Relaxed structures from a DFT study of the gas-phase abstraction Ru(CH2CHCHCH2)(PhEt) + NH2 → Ru(cyclo[C(CH2CH2)CHCHCHCHCH])(CH2CHCHCH2) + NH3; PhEt: ethylbenzene

They can include metastable forms and fragments. Learned potentials proposed many of the starting structures.

The reactants' complex (12 C, 18 H, 1 N and 1 Ru atoms, doublet), relaxed in ωB97X-D3(BJ):
32
pbc="F F F"
Ru -0.036 0.295 0.875
C -0.656 -1.29 2.177
H 0.053 -1.664 2.925
H -1.205 -2.091 1.667
C -1.345 -0.068 2.496
H -1.226 0.455 3.45
C -2.062 0.541 1.426
H -2.502 1.535 1.55
C -2 -0.14 0.16
H -2.375 0.413 -0.71
H -2.217 -1.214 0.115
C -0.082 -0.41 -2.972
H 0.798 -1.058 -3.101
H -0.782 -0.924 -2.297
H -0.563 -0.308 -3.958
C 0.287 0.964 -2.419
H -0.602 1.614 -2.418
H 1.02 1.451 -3.088
C 0.869 0.972 -1.022
C 0.66 2.105 -0.188
H 0.053 2.935 -0.557
C 1.136 2.12 1.153
H 0.914 2.973 1.8
C 1.91 1.034 1.646
H 2.264 1.03 2.678
C 2.124 -0.091 0.813
H 2.64 -0.967 1.212
C 1.619 -0.133 -0.516
H 1.78 -1.022 -1.124
N 0.213 -3.152 -0.747
H -0.713 -3.581 -0.863
H 0.024 -2.323 -0.163
